Calculated properties

[r²SCAN+rVV10] H-covered Si(111), reaction GaCH3(g) + H* → GaH(CH3)* (insertion in a surface bond) at a surface Si atom, 1.15 nm² cell: TS distance between the Ga and Si atoms that become bonded = 2.34 Å, TS distance between the Ga and H atoms that become bonded = 1.83 Å, TS bond length of the Si–H bond that is cleaved = 1.81 Å, lower bound on the imaginary vibrational wavenumber of the transition state = 142 1/cm